monoclinic MnIn15Sb8P8 in C2 | r2SCAN+rVV10 | density: 5.30 g/cm³ | energy above competing phases: 57 meV/atom | cohesive energy: 3.17 eV/atom | states at Fermi level: 0.12 per eV per atom
CoSn-type PtTl | r2SCAN | density: 15.16 g/cm³ | cohesive energy: 4.03 eV/atom | states at Fermi level: 0.271 per eV per atom